Computed values

HfCo6Ge4Si2 [P312, no. 149] was studied in r2SCAN (remark: doubtful: the cells may differ in a second way, such as a distortion that only some of them made, so their differences needn't come from the stated change), where its N(E) within ~0.4 eV of E_F equals 0.534 states/eV per atom.
Within r2SCAN, antimony-site silicon (site 1 of 2) in CsRbCd2Sb2 [P4mm, no. 99] (1 in 8) is found to have a N(E) within ~0.4 eV of E_F of 0.250 states/eV per atom.
Within r²SCAN+SOC, Ni5GeSi [P4/mmm, no. 123] is found to have a N(E) within ~0.4 eV of E_F of 0.450 states/eV per atom.
A neutral gallium vacancy defect (site 5 of 5) in Ga5N4As [R3m, no. 160] (30-atom cell) was studied in SOGGA, where its N(E) within ~0.4 eV of E_F equals 0.179 states/eV per atom.
Zr7C2N5 [P-1, no. 2] was studied in SCAN+rVV10, where its N(E) within ~0.4 eV of E_F equals 0.285 states/eV per atom.
Within HSE06+D3(BJ), TaS2 [R-3m, no. 166] is found to have a N(E) within ~0.4 eV of E_F of 0.383 states/eV per atom.
Within HSE06, neutral interstitial oxygen in YCu7O12 [Im-3, no. 204] (40-atom cell) is found to have a N(E) within ~0.4 eV of E_F of 0.223 states/eV per atom.
Gallium-site lead in Co5Ni2Ga [Amm2, no. 38] (1 in 4) was studied in r²SCAN+rVV10, where its N(E) within ~0.4 eV of E_F equals 0.807 states/eV per atom, its DOS spin polarization near E_F equals -60.66 % and its maximum local spin moment equals 1.998 μ_B.
Within PBEsol, a neutral hafnium vacancy defect (site 3 of 3) in Hf3Ta3NbC7 [P1, no. 1] (28-atom cell) (remark: doubtful: it relaxed to a cell whose proportions differ from the given one's by over 8%) is found to have a N(E) within ~0.4 eV of E_F of 0.242 states/eV per atom.
Within r2SCAN, indium-site tin in inverse perovskite Sm3InN (1 in 8) is found to have a N(E) within ~0.4 eV of E_F of 1.639 states/eV per atom, a DOS spin polarization near E_F of 62.23 %, a net spin magnetic moment per cell of 136.1 μ_B and a maximum local spin moment of 5.399 μ_B.
Neutral ruthenium on the vanadium site (next to 2 Ru and 6 V) in V7Ru [Im-3m, no. 229] (32-atom cell) was studied in PBEsol, where its N(E) within ~0.4 eV of E_F equals 1.180 states/eV per atom.
Copper-site lithium (next to 4 Al and 4 Cu) in beta1-Cu3Al (16.7% Li) was studied in HSE06, where its N(E) within ~0.4 eV of E_F equals 0.224 states/eV per atom.
Manganese-site vanadium in MnFeCo3Ni3 [Pmmm, no. 47] (1 in 4) was studied in r2SCAN (remark: doubtful), where its N(E) within ~0.4 eV of E_F equals 0.709 states/eV per atom, its DOS spin polarization near E_F equals -53.55 %, its net spin magnetic moment per cell equals 48.97 μ_B and its maximum local spin moment equals 3.528 μ_B.
Within r2SCAN, carbon-site phosphorus (site 2 of 2) in Ta4AlC3 MAX phase (4.17% P) is found to have a N(E) within ~0.4 eV of E_F of 0.314 states/eV per atom.
Within r2SCAN, carbon-site sulfur in tetragonal YC2 (10% S) is found to have a N(E) within ~0.4 eV of E_F of 0.215 states/eV per atom.
RbVSe2 [Fddd, no. 70] was studied in PBEsol, where its N(E) within ~0.4 eV of E_F equals 0.584 states/eV per atom, its DOS spin polarization near E_F equals -10.48 % and its maximum local spin moment equals 0.420 μ_B.